Simulation summary

* Cu [Fm3̄m]: r2SCAN (remark: not checked against measurements) Cu Frenkel pair formation energy (defects far apart) 4.50 eV